DFT results

Task: estimate the r2SCAN result for an O atom (bonded to 1 In, 1 Ga and 2 Zn; 3.49 Å from the defect) at interstitial H (charge -1; as a hydroxyl; nearest metals Ga at 2.5 Å, In at 2.7 Å, Zn at 3.0 Å, In at 3.4 Å and In at 3.5 Å) in amorphous InGaZnO4 cooled from the melt at 270 K/ps (remark: such values missed their lab check; a learned potential made the glass; it may ionize in a larger cell; metals trap two of the electrons, and in HSE06 such forms are almost never as stable as charge +1; the sign means little, as η is near 1).
Answer: ¹⁷O quadrupole coupling C_Q (eQV_zz/h) -3.41 MHz and EFG tensor asymmetry 0.91